1. tetragonal zircon BiVO4 in I41/amd, Al substituting for V, 1 in 6: LC-ωPBE calculated widest band gap in the vicinity of the Fermi level 4.181 eV, calculated energy separation between the highest filled and lowest empty states 0.000 eV
2. InAlO3 in R3c, Sn substituting for Al, 1 in 8: HSE06 calculated widest band gap in the vicinity of the Fermi level 3.601 eV, calculated energy separation between the highest filled and lowest empty states 0.000 eV
3. chromium aluminum selenide (CrAlSe<sub>3</sub>) in Cmc2<sub>1</sub>, orthorhombic: HSE06 calculated widest band gap in the vicinity of the Fermi level 1.237 eV, calculated energy separation between the highest filled and lowest empty states 1.237 eV, maximum site-projected spin moment 3.151 Bohr magnetons
4. potassium sodium thorium oxide (K<sub>2</sub>Na<sub>2</sub>ThO<sub>4</sub>) in C2/m, monoclinic: HSE06 calculated widest band gap in the vicinity of the Fermi level 3.322 eV, calculated energy separation between the highest filled and lowest empty states 3.322 eV
5. Ca2PtO4 in Pbam, neutral O vacancy (next to 4 Ca and 1 Pt), 28-atom cell: HSE06 calculated widest band gap in the vicinity of the Fermi level 2.393 eV, calculated energy separation between the highest filled and lowest empty states 2.393 eV
6. barium indium telluride (BaIn<sub>2</sub>Te<sub>4</sub>) in P4/nbm, tetragonal: DD-r2SCANH calculated widest band gap in the vicinity of the Fermi level 1.892 eV, calculated energy separation between the highest filled and lowest empty states 1.892 eV
7. CsLiCdO2 in C2/m: optB88-vdW calculated widest band gap in the vicinity of the Fermi level 1.581 eV, calculated energy separation between the highest filled and lowest empty states 1.581 eV
8. sodium bismuth hafnium oxide (NaBiHf<sub>2</sub>O<sub>6</sub>) in C2/m, monoclinic: LDA calculated widest band gap in the vicinity of the Fermi level 3.199 eV, calculated energy separation between the highest filled and lowest empty states 3.199 eV
9. cadmium zinc telluride (CdZn<sub>2</sub>Te<sub>3</sub>) in C222<sub>1</sub>, orthorhombic, neutral Zn vacancy (V<sub>Zn</sub>) (site 2 of 2), simulation box of 24 atoms: HSE06 calculated widest band gap in the vicinity of the Fermi level 1.879 eV, calculated energy separation between the highest filled and lowest empty states 0.000 eV
10. ordered Sn<sub>0.5</sub>Ge<sub>0.5</sub>Bi<sub>2</sub>Te<sub>4</sub>, Sb-on-Bi substitution (Sb<sub>Bi</sub>) (site 1 of 2) in a sheet, doped with 12.5% antimony: N12-SX calculated widest band gap in the vicinity of the Fermi level 1.022 eV, calculated energy separation between the highest filled and lowest empty states 1.022 eV
11. Ag2 Cd1 S1 Se3 Sn1 in Cm, monoclinic, Cr-on-Sn substitution (Cr<sub>Sn</sub>), 1 out of 4: HSEsol calculated widest band gap in the vicinity of the Fermi level 0.746 eV, calculated energy separation between the highest filled and lowest empty states 0.746 eV, net μ<sub>spin</sub> per cell 2 Bohr magnetons, maximum site-projected spin moment 2.502 Bohr magnetons
12. calcium tin oxide (Ca<sub>9</sub>Sn<sub>3</sub>O<sub>2</sub>) in P-3m1, trigonal, Mg-on-Ca substitution (Mg<sub>Ca</sub>) (14-fold site), 1 out of 18: r2SCAN calculated widest band gap in the vicinity of the Fermi level 0.211 eV, calculated energy separation between the highest filled and lowest empty states 0.211 eV